DFT results

(10-10) PbSnS2 surface (No. 166), 6.0 Å thick film by GGA-PBE => E_vac − E_CBM 4.03 eV